We ran r2SCAN+rVV10 on a lanthanum hafnate (110)/lithium tantalate (11$\bar{2}$0) stack and found that its work of separation is 1.44 J/m², its shortest distance across is 1.91 Å and its interface dipole is -0.834 eV.